Simulation summary

NiPd₃S₄ [No. 84] by HSE06 with spin–orbit coupling => undoped Seebeck coefficient at 600 K in the density-of-states scattering model -619 uV/K, undoped Seebeck coefficient at 900 K in the density-of-states scattering model -547 uV/K
P₅Tl [No. 26] by r2SCAN with spin–orbit coupling (remark: The undoped crystal's own electrons and holes change the coefficient by 10 μV/K or more up to 10¹⁸ per cm³ at 900 K, and the second set's often at heavier doping and lower temperature too. Those values hang on the gap, and on giving electrons and holes the same relaxation time. r2SCAN usually makes a gap too narrow. HSE06 gives these bands a gap of 1.67 eV) => undoped Seebeck coefficient at 600 K in the density-of-states scattering model -822 uV/K
C₃Ca₃Se [No. 187] by HSE06 with spin–orbit coupling => undoped Seebeck coefficient at 900 K in the density-of-states scattering model 727 uV/K
B₂Ir₂Zn [No. 139] by HSE06 with spin–orbit coupling => undoped Seebeck coefficient at 300 K in the density-of-states scattering model 19 uV/K, undoped Seebeck coefficient at 600 K in the density-of-states scattering model 46 uV/K, undoped Seebeck coefficient at 900 K in the density-of-states scattering model 61 uV/K